Calculated properties

formula & symmetry & functional & result \\
\hline
AuCd$_{5}$Li$_{6}$ & Immm & DFT (r2SCAN) & Au 5d orbital occupancy per atom 9.9; occupied Au 5d band center relative to the Fermi level -4.46 eV; Cd 4d orbital occupancy per atom 10; occupied Cd 4d band center relative to the Fermi level -9.14 eV \\
Cl$_{8}$Ga$_{3}$Tl & C2/m & r2SCAN+rVV10 & Cl 3p orbital occupancy per atom 5.4; occupied Cl 3p band center relative to the valence band maximum -1.98 eV \\
Ba$_{2}$In$_{4}$PdPt$_{3}$ & P$\bar{4}$m2 & DFT (r2SCAN) & Ba 5p orbital occupancy per atom 5.9; occupied Ba 5p band center relative to the Fermi level -13.57 eV; Pd 4d orbital occupancy per atom 9.5; occupied Pd 4d band center relative to the Fermi level -2.85 eV; Pt 5d orbital occupancy per atom 9.2; occupied Pt 5d band center relative to the Fermi level -2.96 eV \\
AlCaMgZn$_{2}$ & I$\bar{4}$m2 & DFT (r2SCAN) & Zn 3d orbital occupancy per atom 10; occupied Zn 3d band center relative to the Fermi level -7.41 eV; Al 3p orbital occupancy per atom 3.5; occupied Al 3p band center relative to the Fermi level -2.33 eV \\
Cs6AgI5 & C2/m & r2SCAN+rVV10 & Cs 5p orbital occupancy per atom 6.0; occupied Cs 5p band center relative to the valence band maximum -8.51 eV; Ag 4d orbital occupancy per atom 10; occupied Ag 4d band center relative to the valence band maximum -2.58 eV; I 5p orbital occupancy per atom 5.8; occupied I 5p band center relative to the valence band maximum -2.01 eV \\
K$_{3}$NiNp$_{2}$O$_{9}$ & P3m1 & r2SCAN+U & K 3p orbital occupancy per atom 6.0; occupied K 3p band center relative to the valence band maximum -11.60 eV; Ni 3d orbital occupancy per atom 8.1; occupied Ni 3d band center relative to the valence band maximum -2.62 eV; Np 6d orbital occupancy per atom 1.8; occupied Np 6d band center relative to the valence band maximum -3.39 eV \\
La$_{2}$O$_{6}$W & P2$_{1}$2$_{1}$2$_{1}$ & DFT (r2SCAN) & O 2p orbital occupancy per atom 4.8; occupied O 2p band center relative to the valence band maximum -1.90 eV \\
Fe$_{3}$NiPt$_{4}$ & Pmma & DFT (r2SCAN) & Fe 3d orbital occupancy per atom 6.5; occupied Fe 3d band center relative to the Fermi level -3.44 eV; Ni 3d orbital occupancy per atom 8.8; occupied Ni 3d band center relative to the Fermi level -2.06 eV; Pt 5d orbital occupancy per atom 9.0; occupied Pt 5d band center relative to the Fermi level -3.73 eV \\
Ag$_{2}$BaIn$_{5}$ & Immm & DFT (r2SCAN) & In 5p orbital occupancy per atom 2.2; occupied In 5p band center relative to the Fermi level -3.06 eV \\
AuGaMgSc & F$\bar{4}$3m & DFT (r2SCAN) & Ga 4p orbital occupancy per atom 3.0; occupied Ga 4p band center relative to the Fermi level -2.78 eV \\
GaInMgO$_{4}$ & Imma & DFT (r2SCAN) & Ga 4p orbital occupancy per atom 0.8; occupied Ga 4p band center relative to the valence band maximum -3.18 eV; O 2p orbital occupancy per atom 5.1; occupied O 2p band center relative to the valence band maximum -2.05 eV \\
Cs$_{3}$F$_{6}$Np & C2/m & r2SCAN+U & Cs 5p orbital occupancy per atom 5.9; occupied Cs 5p band center relative to the valence band maximum -9.63 eV; Np 6d orbital occupancy per atom 1.0; occupied Np 6d band center relative to the valence band maximum -6.11 eV; Np 5f orbital occupancy per atom 4.2; occupied Np 5f band center relative to the valence band maximum -0.26 eV \\
Bi3CoO7 & Ama2 & r2SCAN+U & Bi 6s orbital occupancy per atom 1.6; occupied Bi 6s band center relative to the valence band maximum -8.84 eV; Bi 6p orbital occupancy per atom 1.2; occupied Bi 6p band center relative to the valence band maximum -4.53 eV; Co 3d orbital occupancy per atom 7.1; occupied Co 3d band center relative to the valence band maximum -2.54 eV \\
GaIr$_{2}$Li$_{6}$ & R$\bar{3}$m & DFT (r2SCAN) & Ir 5d orbital occupancy per atom 8.4; occupied Ir 5d band center relative to the Fermi level -2.11 eV; Ga 4s orbital occupancy per atom 1.4; occupied Ga 4s band center relative to the Fermi level -6.44 eV; Ga 4p orbital occupancy per atom 2.7; occupied Ga 4p band center relative to the Fermi level -2.48 eV \\
In$_{2}$MoNi$_{9}$ & P4/mmm & DFT (r2SCAN) & Mo 4d orbital occupancy per atom 5.3; occupied Mo 4d band center relative to the Fermi level -3.86 eV; Ni 3d orbital occupancy per atom 8.9; occupied Ni 3d band center relative to the Fermi level -1.99 eV; In 5s orbital occupancy per atom 1.3; occupied In 5s band center relative to the Fermi level -6.84 eV \\
O$_{13}$Pb$_{4}$Sb$_{3}$Tl & R3m & DFT (r2SCAN) & O 2p orbital occupancy per atom 5.0; occupied O 2p band center relative to the valence band maximum -2.54 eV \\